Computed values

crystal	space group	system	theory	remark	result
hexagonal Laves phase Os2La	-	structure optimized with r2SCAN	PBEsol + Boltzmann transport with a constant mean free path	the same calculation in r2SCAN missed its lab check; a component's sign depends on the scattering that is assumed	ordinary weak-field Hall coefficient at 295 K (negative if electron-like) (field along a) -0.237 ×10⁻¹⁰ m³/C; ordinary weak-field Hall coefficient at 295 K (negative if electron-like) (field along c) -0.733 ×10⁻¹⁰ m³/C; ordinary weak-field Hall coefficient at 295 K (negative if electron-like) (averaged over directions) -0.402 ×10⁻¹⁰ m³/C
Bi2CoHf6	P-62m	structure optimized with r2SCAN	r²SCAN + Boltzmann transport with a constant mean free path	this method missed its lab check; so anisotropic that a polycrystal's value can lie far from the mean	ordinary weak-field Hall coefficient at 295 K (negative if electron-like) (field along a) -2.14 ×10⁻¹⁰ m³/C; ordinary weak-field Hall coefficient at 295 K (negative if electron-like) (field along c) 37.1 ×10⁻¹⁰ m³/C; ordinary weak-field Hall coefficient at 295 K (negative if electron-like) (averaged over directions) 10.9 ×10⁻¹⁰ m³/C
Tl2Sr	P63/mmc	structure optimized with r2SCAN	r²SCAN + Boltzmann transport with a constant mean free path	this method missed its lab check	ordinary weak-field Hall coefficient at 295 K (negative if electron-like) (field along a) -35.0 ×10⁻¹⁰ m³/C; ordinary weak-field Hall coefficient at 295 K (negative if electron-like) (field along c) -11.6 ×10⁻¹⁰ m³/C; ordinary weak-field Hall coefficient at 295 K (negative if electron-like) (averaged over directions) -27.2 ×10⁻¹⁰ m³/C
SnZn5La2	Cmcm	geometry optimized at the r²SCAN level, axis convention a < c < b	PBEsol + Boltzmann transport with a constant mean free path	the same calculation in r2SCAN missed its lab check; the mean Hall coefficient's sign depends on the scattering that is assumed; so anisotropic that a polycrystal's value can lie far from the mean	ordinary weak-field Hall coefficient at 295 K (negative if electron-like) (field along a) -3.82 ×10⁻¹⁰ m³/C; ordinary weak-field Hall coefficient at 295 K (negative if electron-like) (field along b) 0.753 ×10⁻¹⁰ m³/C; ordinary weak-field Hall coefficient at 295 K (negative if electron-like) (field along c) -1.20 ×10⁻¹⁰ m³/C; ordinary weak-field Hall coefficient at 295 K (negative if electron-like) (averaged over directions) -1.42 ×10⁻¹⁰ m³/C
L12 Ni3Ge	Pm-3m	structure optimized with r2SCAN	HSE06 + Boltzmann transport with a constant mean free path	the same calculation in r2SCAN missed its lab check; the mean Hall coefficient's sign depends on the scattering that is assumed	ordinary weak-field Hall coefficient at 295 K (negative if electron-like) 1.11 ×10⁻¹⁰ m³/C
Zn7Mo	Fm-3m	structure optimized with r2SCAN	r²SCAN with spin–orbit coupling + Boltzmann transport with a constant mean free path	the same calculation in r2SCAN missed its lab check	ordinary weak-field Hall coefficient at 295 K (negative if electron-like) -2.61 ×10⁻¹⁰ m³/C
B1 hafnium monocarbide	-	structure optimized with r2SCAN	r²SCAN + Boltzmann transport with a constant mean free path	this method missed its lab check; the mean Hall coefficient's sign depends on the scattering that is assumed; the bands' parts of the mean Hall coefficient nearly cancel, so unequal scattering could change even its sign	ordinary weak-field Hall coefficient at 295 K (negative if electron-like) -4.93 ×10⁻¹⁰ m³/C
La4C2Cl5	Immm	r2SCAN structure, axes a < b < c	r²SCAN + Boltzmann transport with a constant mean free path	this method missed its lab check; without dispersion, so weakly bound layers or chains may lie too far apart; a component's sign depends on the scattering that is assumed; may not be converged; so anisotropic that a polycrystal's value can lie far from the mean; numerically unsure, as it hardly conducts in one direction	ordinary weak-field Hall coefficient at 295 K (negative if electron-like) (field along a) 26.4 ×10⁻¹⁰ m³/C; ordinary weak-field Hall coefficient at 295 K (negative if electron-like) (field along b) -31.9 ×10⁻¹⁰ m³/C; ordinary weak-field Hall coefficient at 295 K (negative if electron-like) (field along c) -11.8 ×10⁻¹⁰ m³/C; ordinary weak-field Hall coefficient at 295 K (negative if electron-like) (averaged over directions) -5.75 ×10⁻¹⁰ m³/C
La4Rh3	I-43d	r2SCAN structure	r²SCAN + Boltzmann transport with a constant mean free path	this method missed its lab check; the bands' parts of the mean Hall coefficient nearly cancel, so unequal scattering could change even its sign	ordinary weak-field Hall coefficient at 295 K (negative if electron-like) -1.55 ×10⁻¹⁰ m³/C
GeNb3S6	P63/mcm	structure optimized with r2SCAN	LAK + Boltzmann transport with a constant relaxation time	the same calculation in r2SCAN missed its lab check on Hall coefficients for a constant mean free path; so anisotropic that a polycrystal's value can lie far from the mean	ordinary weak-field Hall coefficient at 295 K (negative if electron-like) (field along a) 7.01 ×10⁻¹⁰ m³/C; ordinary weak-field Hall coefficient at 295 K (negative if electron-like) (field along c) 13.0 ×10⁻¹⁰ m³/C; ordinary weak-field Hall coefficient at 295 K (negative if electron-like) (averaged over directions) 9.02 ×10⁻¹⁰ m³/C
Ga3Rh	Cmcm	geometry optimized at the r²SCAN level, axis convention a < c < b	r²SCAN + Boltzmann transport with a constant relaxation time	this method missed its lab check on Hall coefficients for a constant mean free path	ordinary weak-field Hall coefficient at 295 K (negative if electron-like) (field along a) 5.45 ×10⁻¹⁰ m³/C; ordinary weak-field Hall coefficient at 295 K (negative if electron-like) (field along b) 3.23 ×10⁻¹⁰ m³/C; ordinary weak-field Hall coefficient at 295 K (negative if electron-like) (field along c) 2.21 ×10⁻¹⁰ m³/C; ordinary weak-field Hall coefficient at 295 K (negative if electron-like) (averaged over directions) 3.63 ×10⁻¹⁰ m³/C
Pd2Zr	I4/mmm	structure optimized with r2SCAN	r²SCAN with spin–orbit coupling + Boltzmann transport with a constant mean free path	the same calculation in r2SCAN missed its lab check; the lattice has imaginary phonons at 295 K in one or more functionals; the mean Hall coefficient's sign depends on the scattering that is assumed; so anisotropic that a polycrystal's value can lie far from the mean	ordinary weak-field Hall coefficient at 295 K (negative if electron-like) (field along a) -1.18 ×10⁻¹⁰ m³/C; ordinary weak-field Hall coefficient at 295 K (negative if electron-like) (field along c) 2.64 ×10⁻¹⁰ m³/C; ordinary weak-field Hall coefficient at 295 K (negative if electron-like) (averaged over directions) 0.095 ×10⁻¹⁰ m³/C
rock-salt titanium monocarbide	Fm-3m	structure optimized with r2SCAN	LAK + Boltzmann transport with a constant relaxation time	the same calculation in r2SCAN missed its lab check on Hall coefficients for a constant mean free path; the mean Hall coefficient's sign depends on the scattering that is assumed	ordinary weak-field Hall coefficient at 295 K (negative if electron-like) -1.16 ×10⁻¹⁰ m³/C
WYC2	Pnma	r2SCAN cell and atomic positions, with c > a > b	r²SCAN + Boltzmann transport with a constant mean free path	this method missed its lab check; the mean Hall coefficient's sign depends on the scattering that is assumed; the bands' parts of the mean Hall coefficient nearly cancel, so unequal scattering could change even its sign; so anisotropic that a polycrystal's value can lie far from the mean	ordinary weak-field Hall coefficient at 295 K (negative if electron-like) (field along a) 0.279 ×10⁻¹⁰ m³/C; ordinary weak-field Hall coefficient at 295 K (negative if electron-like) (field along b) -11.9 ×10⁻¹⁰ m³/C; ordinary weak-field Hall coefficient at 295 K (negative if electron-like) (field along c) 5.87 ×10⁻¹⁰ m³/C; ordinary weak-field Hall coefficient at 295 K (negative if electron-like) (averaged over directions) -1.91 ×10⁻¹⁰ m³/C
Li5Tl2	R-3m	r2SCAN structure	r²SCAN + Boltzmann transport with a constant mean free path	this method missed its lab check; a component's sign depends on the scattering that is assumed	ordinary weak-field Hall coefficient at 295 K (negative if electron-like) (field along a) 1.06 ×10⁻¹⁰ m³/C; ordinary weak-field Hall coefficient at 295 K (negative if electron-like) (field along c) 1.07 ×10⁻¹⁰ m³/C; ordinary weak-field Hall coefficient at 295 K (negative if electron-like) (averaged over directions) 1.06 ×10⁻¹⁰ m³/C
TiCuGe	Pnma	r2SCAN structure, axes b < a < c	r²SCAN with spin–orbit coupling + Boltzmann transport with a constant mean free path	the same calculation in r2SCAN missed its lab check	ordinary weak-field Hall coefficient at 295 K (negative if electron-like) (field along a) 0.781 ×10⁻¹⁰ m³/C; ordinary weak-field Hall coefficient at 295 K (negative if electron-like) (field along b) 4.53 ×10⁻¹⁰ m³/C; ordinary weak-field Hall coefficient at 295 K (negative if electron-like) (field along c) 1.39 ×10⁻¹⁰ m³/C; ordinary weak-field Hall coefficient at 295 K (negative if electron-like) (averaged over directions) 2.23 ×10⁻¹⁰ m³/C